hybrid DFT (HSE06) gives a (100) film of ScHfSn (about 8 Å thick ({110} on the underlying tetragonal axes), with Ti for the outermost Sc) a density of states within about 0.2 eV of the Fermi energy of 0.430 states/eV per atom, a spin polarization ratio near the Fermi energy of 37.31 % and a largest atomic spin magnetic moment of 1.449 μB. PET-OMat-S (machine-learned potential) predicts that Pt₂AuAg₃ in P3̄m1 (remark: without LO-TO splitting) has a top zone-centre optical mode of 182 1/cm. DFT (r2SCAN) predicts that a (101) slab of Ag₂Cu₇ in I4/mmm (10.9 Å thick film) has a density of states within about 0.2 eV of the Fermi energy of 0.287 states/eV per atom. hybrid DFT (HSE06) predicts that a film, in (100) orientation, of Ta₃W₂Mo (ca. 8 Å thick, in the ordered crystal's own setting, outermost W sites occupied by Nb) has a work function of 3.63 eV. DFT (PBEsol) gives the (100) surface of YRuO3 in Pnma (11.6 Å film) (remark: doubtful) a work function of 4.22 eV. MS-PBEl gives a neutral Zr self-interstitial in Zr₆MnIn₂ in P6̄2m (27-site supercell, all Δμ = 0 relative to the elemental phases) (remark: doubtful: it includes the strain energy of another functional's geometry) a formation energy E_f of 3.06 eV. HSEsol predicts that InSbSTe₂ in Pm has a calculated min. direct gap of 0.827 eV. HISS predicts that RbAlS₂ in Ama2 has a calculated largest energy gap near the Fermi level of 4.730 eV and a calculated E_LUMO − E_HOMO of 4.730 eV. DFT (PBEsol) predicts that a (010) slab of Ba₂PtAs₂ in C2/m (4.3 Å thick film) has a conduction band minimum below the vacuum level of 2.32 eV. DFT-LDA gives a (001) slab of YSc₂Te₄ in C2/m (12.8 Å thick film) (remark: doubtful: it includes the strain energy of another functional's geometry) a surface energy per unit area of 0.96 J/m^2. hybrid DFT (HSE06) predicts that an ultrathin sheet of SiBiTe₃ has a calculated largest energy gap near the Fermi level of 2.006 eV and a calculated E_LUMO − E_HOMO of 2.006 eV. hybrid DFT (HSE06) predicts that a neutral S self-interstitial in Zr₂S₃ in P3̄1c (S-rich limit, 40-atom supercell) (remark: doubtful: it includes the strain energy of another functional's geometry) has a formation energy E_f of 1.56 eV. HISS gives a (010) slab of CdGa₄Bi₄S in R3m (8.9 Å thick film) a calculated bandgap energy of 1.15 eV. PET-OMat-S (machine-learned potential) gives TaCo₄Ga₃ in I4/mmm a frequency of the lowest Γ-point optical mode (negative values denote imaginary frequencies) of 135.9 1/cm. hybrid DFT (HSE06) gives the (010) surface of Ag2SnSe3 in Fdd2 (12.8 Å film) a calculated min. direct gap of 1.103 eV. HSE12s gives Sc₅ZrIn₄ in P4/mmm a calculated bandgap energy of 0.00 eV.